Computed values

Calculations on the (101) facet of ordered IrIn0.2Al0.8 [P4/mmm] (film thickness 8.8 Å) with optPBE-vdW yield a D(E) averaged from about 0.2 eV below to about 0.2 eV above E_F of 0.475 states/eV per atom.

Calculations on ordered Ta0.875Nb0.125 [I4/mmm] with r2SCAN yield a D(E) averaged from about 0.2 eV below to about 0.2 eV above E_F of 1.310 states/eV per atom.

Calculations on Sr2NiH5 [I4mm] with optB88-vdW yield a D(E) averaged from about 0.2 eV below to about 0.2 eV above E_F of 0.265 states/eV per atom.

Calculations on the (010) facet of PtSn2 [P21/c] (film thickness 6.6 Å) with HSE06 yield a D(E) averaged from about 0.2 eV below to about 0.2 eV above E_F of 0.419 states/eV per atom.